Within r2SCAN+rVV10, a surface Ti atom (bonded to 5 N, and to Cl of the adsorbate; level with the adsorbate-free surface's top heavy atom; one of 5 alike) beside the adsorbed product of the step MoCl5 → MoCl4* + Cl* on TiN(100) (clean surface) (surface coverage 0.86 nm⁻²) (remark: the product may have lower forms) is found to have a shortest bond length Ti-N of 2.06 Å, a longest bond length Ti-N of 2.19 Å and a bond length Ti-Cl (to the adsorbate) of 2.45 Å.